Computed values

With r²SCAN+rVV10, we obtain for the etch step (*Si)2(*SiH)Si(NH2) + HBr(g) → (*Si)(*SiH)SiBr(NH2) + *SiH (HBr breaking the Si-Si back bond) on Si(100)-(2×1) surface with one NH$_2$ and one H per dimer (all NH$_2$ on the same side of the dimer row) (1.18 nm² surface cell) (remark: not checked against measurements; a proton is already shared or passed in the adsorbed state) an adsorption energy before reaction (negative if bound) of -1.08 eV.

Calculations on the etch step (*O)Si(OH)3 + H2O(g) → *OH + Si(OH)4(g) (H2O breaking the last Si-O back bond; once the site has reacted with 2 H2O) on α-cristobalite SiO$_2$(101) at 4.9 NH$_2$/nm² (1.63 nm² surface cell) with RPBE//r²SCAN+rVV10 (remark: not checked against measurements; the surface is metastable, as it has a lower form) yield an adsorption energy before reaction (negative if bound) of -0.18 eV, a reaction energy (from the separated reactants to the separated products) of 0.03 eV, a reaction energy (from the separated reactants to the adsorbed products, before desorption) of -0.31 eV and a desorption energy of the gaseous product of 0.35 eV.

Calculations on the ligand transfer F* + AlCl2(CH3) → Cl* + AlFCl(CH3), which hands Cl to a top La atom (originally bonded to 9 F) on LaF$_3$(0001) slab (1.33 nm² surface cell) with RPBE//r²SCAN+rVV10 (remark: not checked against measurements) yield an adsorption energy before reaction (negative if bound) of -0.97 eV.

With rev-vdW-DF2//r²SCAN+rVV10, we obtain for the ligand transfer F* + SiH4 → H* + SiH3F, which hands H to a top Ga atom (originally bonded to 3 F and 2 O) on fluorinated β-Ga2O3(010), with 11.6 F per nm² (1.37 nm² cell) (remark: not checked against measurements; the surface is metastable, as it has a lower form) an adsorption energy before reaction (negative if bound) of -0.53 eV, a reaction energy (from the separated reactants to the separated products) of -0.33 eV, a reaction energy (from the separated reactants to the adsorbed products, before desorption) of -0.95 eV and a desorption energy of the gaseous product of 0.62 eV.

With HSE06-D3(BJ)//r²SCAN+rVV10, we obtain for the reaction O-ZrCl3* + H2O → O-ZrCl2(OH)* + HCl (co-reactant's ligand exchange; following O-H* + ZrCl4 → O-ZrCl3* + HCl; the grafted Zr is bonded to one O and one OH of the surface) on non-crystalline HfO$_2$ bearing 6.7 surface OH groups per nm² (1.19 nm² supercell) (remark: not checked against measurements; includes a rearrangement of the surface; one patch of a glass that a learned potential made) an adsorption energy before reaction (negative if bound) of -0.97 eV.

Calculations on the etch step (*Ge)(*GeH)GeF2 + HCl(g) → (*GeH)GeClF2 + *GeH (HCl breaking the Ge-Ge back bond; once the site has reacted with 1 HF) on Ge(110) with a monolayer of H (one on each outermost Ge atom) (1.36 nm² surface cell) with RPBE//r²SCAN+rVV10 (remark: not checked against measurements) yield an adsorption energy before reaction (negative if bound) of 0.01 eV and a reaction energy (from the separated reactants to the product) of -0.57 eV.

With r²SCAN+rVV10, we obtain for the etch step CCl4(g) → CCl3 (on 2 Al) + Cl (on 1 Al), where the CCl3 is held only through its Cl, with no bond from its C to the surface (CCl4 breaking its C-Cl bond) on bare AlN(10-10) (0.93 nm² cell) (remark: not checked against measurements) an adsorption energy before reaction (negative if bound) of -0.97 eV.

With RPBE//r²SCAN+rVV10, we obtain for the etch step (*N)Si(OH)3 + H2O(g) → *NH + Si(OH)4(g) (H2O breaking the last Si-N back bond; once the site has reacted with 2 H2O; the site also has a dative bond to *NH2) on NH$_2$/NH-terminated β-Si$_3$N$_4$(10$\bar{1}$0) (4.5 NH$_2$/nm², 4.5 NH/nm²) (1.32 nm² surface cell) (remark: not checked against measurements) an adsorption energy before reaction (negative if bound) of -0.31 eV, a reaction energy (from the separated reactants to the separated products) of -1.07 eV, a reaction energy (from the separated reactants to the adsorbed products, before desorption) of -1.42 eV and a desorption energy of the gaseous product of 0.35 eV.